Computed values

V_O + F near the interface of a-Al₂O₃ on a-SiO₂, 2.1 Å into the a-Al₂O₃ from interface 1 by HISS (remark: one site in one model; shallow levels aren't counted; includes a wider rearrangement of the stack) → energetically favored charge state with the Fermi level at the top of the valence band of amorphous Al₂O₃ 1 e, stable charge state with the Fermi level at the conduction band minimum of a-Al₂O₃ -1 e